Simulation summary

Compound & Case & Functional & Remark & Transition level above valence band of monoclinic HfO2 (+1/0) [eV] & Transition level below conduction band of monoclinic HfO2 (+1/0) [eV] & Transition level above valence band of amorphous SiO2 (+1/0) [eV] & Transition level below conduction band of amorphous SiO2 (+1/0) [eV] \\
\hline
interstitial O near the interface of monoclinic HfO2(001) on amorphous SiO2 & 2.2 Å into the monoclinic HfO2 from interface 1, bonded to 2 Hf + 1 O at charge +2, bonded to 2 Hf + 1 Si at charge -2 & HSE06 hybrid DFT & one site in one model; the defect moves or rebonds away from this site; its depth differs with its charge; this method missed its lab check & 1.92 & 3.76 & 2.47 & 5.01 \\